{"compound": "amorphous InGaZnO4 (cooled at 3 K/ps)", "system": "O atom (of a hydroxyl; neighbours Ga at 1.84 Å (which has 4 O), In at 2.12 Å (5 O); H at 1.004 Å; 1.0 Å from the defect) at interstitial H (charge +1; as a hydroxyl; nearest metals Ga at 2.4 Å, In at 2.6 Å, Zn at 2.7 Å, Zn at 2.7 Å and Ga at 2.9 Å)", "method": "r2SCAN ΔSCF", "remark": "a learned potential made the glass; without the cell's charged background, about 0.2 eV higher per unit of positive charge", "core-level O 1s binding-energy shift (relative to its element's mean in the defect-free film) [eV]": 1.38}
{"compound": "hydroxylated monoclinic HfO2(-111) surface (2.3 terminal OH/nm², 2.3 bridging OH/nm²)", "system": "O atom (in C4H10O3P; bonded to H and P; donating an H bond to O) of reacted BuPO3H2 (split into C4H10O3P (on Hf) and H (on O)), adsorbed at an areal density of 0.76/nm²", "method": "HSE06 ΔSCF on r2SCAN+rVV10 geometries", "remark": "not checked against measurements; other products may be lower", "core-level O 1s binding-energy shift (relative to O bonded to H and P in gaseous BuPO3H2) [eV]": -1.66}
{"compound": "monoclinic HfO2(001) on amorphous SiO2", "system": "O atom (bonded to 1 Si at 1.64 Å and 2 Hf at 2.15 to 2.23 Å; 2.2 Å from the defect's centre; 0.1 Å into the amorphous SiO2 from the interface) at an O vacancy with added 2 H (charge 0; 0.3 Å into the amorphous SiO2 from the interface) in a stack", "method": "HSE06 ΔSCF", "remark": "atoms' shifts narrowly missed their lab check; one small model of the interface; atoms move off their sites; includes this model's interface dipole", "core-level O 1s binding-energy shift (relative to the mean line inside the monoclinic HfO2 without the defect) [eV]": 0.84}
{"compound": "hydroxylated α-cristobalite SiO2(101) (single silanols, 4.9 OH/nm²)", "system": "O atom (in a molecule with no bond to the surface; bonded to C and Si; one of 2 alike) of intact adsorbed (3-aminopropyl)triethoxysilane, adsorbed at an areal density of 0.61/nm²", "method": "r2SCAN ΔSCF on r2SCAN+rVV10 geometries", "remark": "not checked against measurements", "core-level O 1s binding-energy shift (relative to O bonded to C and Si in gaseous APTES) [eV]": 0.10, "initial-state part of the O 1s shift (relative to O bonded to C and Si in gaseous APTES) [eV]": 0.71, "final-state (screening) part of the O 1s shift (relative to O bonded to C and Si in gaseous APTES) [eV]": -0.61}